First-principles data

TiMo5Co4Si6 [Amm2] was studied in DFT (PBEsol) (remark: doubtful: it includes the strain energy of another functional's geometry), where its ΔH_f equals -0.5 eV/atom.
a (0001)-oriented corundum-type Rh2O3 surface (4.7 Å thick) was studied in DFT (PBE), where its mean nearest-neighbour distance equals 1.953 Å, its distance between the top and bottom atomic planes of the slab equals 2.464 Å and its shortest interatomic distance d_min equals 1.932 Å.
A neutral titanium-on-bromine antisite (Ti_Br) in TiBr3 [R-3] (Ti-rich case, periodic cell with 32 atoms) was studied in PBE+D3(BJ), where its E_f equals 1.2 eV.
A neutral Sc vacancy in ScAl3O6 [R3] (40-atom cell, from the pure elements) was studied in DFT-LDA (remark: doubtful: it includes the strain energy of another functional's geometry), where its E_f equals 13.5 eV.
Within HSE06+D3(BJ)-ATM, Mg3ZnO4 [R-3m] is found to have a computed minimum direct band gap of 4.926 eV.
Within PET-OMat-S (machine-learned potential), NaCoF4 [Cmmm] (remark: without LO-TO splitting) is found to have a highest phonon wavenumber at q = 0 (without LO–TO splitting) of 560 cm-1.
a (110)-oriented HfPdAl surface [F-43m] (6.5 Å thick) was studied in AM05, where its density of states N(E) averaged over approximately E_F ± 0.2 eV equals 1.045 states/eV per atom.
Within DFT (PBE), TiMo2 [Fmmm] is found to have a density of states N(E) averaged over approximately E_F ± 0.2 eV of 1.063 states/eV per atom and an average v_F of 4.490 10⁵ m/s.
Within DFT (PBEsol), Ga4Al2P3N3 [Pm] is found to have a unit-cell edge length a of 6.071 Å, a b lattice parameter of 3.491 Å, a unit-cell edge length c of 8.604 Å, a ρ of 4.260 g cm⁻³, a mean nearest-neighbour distance of 2.050 Å and a conventional unit-cell parameter β of 90.35 °.
Within r²SCAN+rVV10, the (100) surface of CrMnB8 [C2/m] (5.4 Å film) (remark: doubtful: it includes the strain energy of another functional's geometry) is found to have a surface energy σ of 4.1 J m⁻².
A substitutional aluminum impurity at the tin site (Al_Sn) in ζ′-Au5Sn (1 in every 4 substituted) was studied in DFT (PBE), where its unit-cell edge length a equals 5.112 Å, its unit-cell edge length c equals 14.77 Å, its ⟨d⟩ from the doped site to its 12 NNs equals 2.899 Å and its relative change in mean atomic volume equals -1.723 %.
A substitutional carbon impurity at the nitrogen site (C_N) in willemite-II Si3N4 [I-43d] (1 in every 16 substituted) was studied in RPBE, where its net spin magnetisation per cell equals 1 μB and its highest spin magnetic moment among all atomic sites equals 0.634 μB.
a (001)-oriented WGe surface [P2_13] (10.0 Å thick) was studied in DFT (PBE), where its mean nearest-neighbour distance equals 2.542 Å, its distance between the top and bottom atomic planes of the slab equals 9.153 Å and its shortest interatomic distance d_min equals 2.519 Å.
Within HSE06 hybrid DFT, InAlN2 [R-3m] is found to have a computed E_gap of 2.9 eV. Experimentally, Al0.5In0.5N (alloy, wurtzite, P63mc) has an optical gap of 2.56 eV (film, sputtered on sapphire, degenerate n-type 10^20-10^21 cm-3, Burstein-Moss shifted).
Within PBE+D3(BJ), a neutral selenium-on-molybdenum antisite (Se_Mo) in NbMoSe2S2 [P3m1] (24-atom host supercell) is found to have a mean outward relaxation of the nearest neighbours around the defect of 0.109 Å and a largest displacement magnitude among host-lattice atoms of 0.215 Å.
Within RPBE, a (100)-oriented ordered Sn0.5Si0.5O2 surface [Pmn2_1] (9.0 Å thick) is found to have an EA of 5.8 eV.